First-principles data

Formula, Symmetry, Functional, Incompressibility [GPa]
KYO2, R-3m, r2SCAN, 89
LaY2AlN, P4/mmm, r2SCAN, 84
Fe3Si2O8, No. 14, r2SCAN+U, 131
Ba2Cu3MgF14, P-1, r2SCAN, 69